Computed values

## ZnBeS2 (space group Pna21), bands: hse06, direction: fastest, kelvin: 300, field: 100, length: 50
ensemble Monte Carlo (on r²SCAN's valleys corrected by HSE06) results
remark: with couplings borrowed from higher states
μe along the field (Monte Carlo): 130 cm² V⁻¹ s⁻¹

## Li5MgZnAs3 (space group P3m1), bands: r2scan, direction: fastest, kelvin: 300, field: 100, length: 50
Monte Carlo on r²SCAN's valleys results
μe along the field (Monte Carlo): 180 cm² V⁻¹ s⁻¹

## InAlP2 (space group Pmn21), bands: hse06, direction: fastest, kelvin: 300, field: 100, length: 50
ensemble Monte Carlo (on r²SCAN's valleys corrected by HSE06) results
μe along the field (Monte Carlo): 620 cm² V⁻¹ s⁻¹